Computed values

Q: What does ωB97M-V//r2SCAN+rVV10 give for dicobalt hexacarbonyl tert-butylacetylene adsorbed on bare rutile TiO2(110) (coverage 0.65 per nm², intact) (remark: not checked against measurements; depends on the slab's thickness)?
A: The adsorption energy E<sub>ads</sub> (negative = exothermic) is -1.36 eV.

Task: estimate the optB88-vdW//rev-vdW-DF2 result for adsorbed SiH<sub>3</sub>CH<sub>3</sub> on the Ni-terminated δ-phase Ni<sub>2</sub>Si(100) slab (lattice parameters b < a < c) with a preadsorbed Cl coverage of 5.7 nm⁻² (1.05 nm² cell) (remark: the same calculation in rev-vdW-DF2 missed its lab check on clean surfaces).
Answer: E<sub>ads</sub> (negative if bound) -1.41 eV

Task: estimate the optB88-vdW//rev-vdW-DF2 result for Mo((CH3)3CN)2(N(CH3)2)2 adsorbed on Mo(321) precovered with 5.4 Si per nm² (1.67 nm² cell) (remark: the same calculation in rev-vdW-DF2 missed its lab check on clean surfaces).
Answer: E<sub>ads</sub> (negative if bound) -2.93 eV

Task: estimate the rev-vdW-DF2//r2SCAN+rVV10 result for Si(100)-(2×1) with one F on each dimer atom and adsorbed HCOOH (coverage 0.85 per nm², intact) (remark: not checked against measurements; at best metastable, as a reacted form is lower in r2SCAN+rVV10).
Answer: adsorption energy E<sub>ads</sub> (negative = exothermic) -0.65 eV

Task: estimate the ωB97M-V//r2SCAN+rVV10 result for CH<sub>4</sub> on the fluorinated (0001) surface of wurtzite ZnO, bridging F density 5.6 nm⁻² (coverage 0.92 per nm², intact) (remark: not checked against measurements; the slab has an unscreened polarization field).
Answer: adsorption energy E<sub>ads</sub> (negative = exothermic) -0.33 eV

Q: What does r2SCAN+rVV10//rev-vdW-DF2 give for SiH<sub>2</sub>Cl<sub>2</sub> adsorbed on the CO-precovered Si-terminated CoSi<sub>2</sub>(111) surface (3.6 CO/nm²) (1.12 nm² cell) (remark: the same calculation in rev-vdW-DF2 missed its lab check on clean surfaces)?
A: The E<sub>ads</sub> (negative if bound) is -0.46 eV and the adsorption energy difference from the bare surface (positive if weaker) is -0.10 eV.

Task: estimate the ωB97M-V//r2SCAN+rVV10 result for SiH3(NMe2) adsorbed on bare monoclinic WO3(001) (coverage 0.92 per nm², intact) (remark: not checked against measurements; at best metastable, as a reacted form is lower in r2SCAN+rVV10).
Answer: adsorption energy E<sub>ads</sub> (negative = exothermic) -0.99 eV

Task: estimate the RPBE//rev-vdW-DF2 result for SiI<sub>2</sub>* on CsCl-structured RuSi(110), Ru/Si-terminated, precovered with 10.3 Si nm⁻² (0.97 nm² cell) (remark: the same calculation in rev-vdW-DF2 missed its lab check on clean surfaces).
Answer: E<sub>ads</sub> (negative if bound) -1.84 eV

Task: estimate the ωB97M-V//r2SCAN+rVV10 result for F2 adsorbed on GaN(0001), with OH on three in four of the top Ga atoms and H2O on the rest (coverage 0.95 per nm², intact) (remark: not checked against measurements; the slab has an unscreened polarization field; the surface is metastable, as it has a lower form; at best metastable, as a reacted form is lower in r2SCAN+rVV10).
Answer: adsorption energy E<sub>ads</sub> (negative = exothermic) 0.39 eV

Q: What does RPBE//rev-vdW-DF2 give for Ru(acac)2(CO)2 adsorbed on Al-terminated RuAl(100) precovered with 14.9 Al per nm² (1.61 nm² cell, acac: acetylacetonate) (remark: the same calculation in rev-vdW-DF2 missed its lab check on clean surfaces; the program warned about an electronic state; an adsorbed state may be short-lived; the layer is metastable)?
A: The E<sub>ads</sub> (negative if bound) is 0.52 eV.

Q: What does r2SCAN+rVV10 give for iPrOH adsorbed on bare hexagonal La2O3(0001) (coverage 0.83 per nm², intact)?
A: The adsorption energy E<sub>ads</sub> (negative = exothermic) is -0.89 eV.

Task: estimate the r2SCAN+rVV10//rev-vdW-DF2 result for (CH3)2NNH2* on CH2CHCH2-precovered Ir(111), 2.9 CH2CHCH2 nm⁻² (1.03 nm² cell) (remark: the same calculation in rev-vdW-DF2 missed its lab check on clean surfaces).
Answer: E<sub>ads</sub> (negative if bound) -1.37 eV and adsorption energy difference from the bare surface (positive if weaker) 0.82 eV